DFT results

amorphous HfO2 with 6.7×10¹⁴ OH/cm², reaction ZnEt2 → ZnEt* + Et* (ZnEt2 = diethylzinc), cell footprint 1.19 nm² / optB88-vdW//r2SCAN+rVV10 (remark: not checked against measurements; one patch of a glass that a learned potential made) / reaction energy from the separated reactants to the adsorbed products, with the surface annealed -0.53 eV
amorphous SiO2 with 4.1 OH per nm², reaction [C6H5O3P]H* + HfCl4 → [C6H5O3P]HfCl3* + HCl at a full inhibitor layer of phenylphosphonic acid (bound by PhPO3H2 + OH* → PC6H6O3* + H2O; 3.4 per nm²), 1.45 nm² cell / ωB97M-V//r2SCAN+rVV10 (remark: not checked against measurements; a chelated product may be lower; one patch of a glass that a learned potential made; the slab has a lower form) / ΔE_r for non-interacting reactants going to non-interacting products -0.04 eV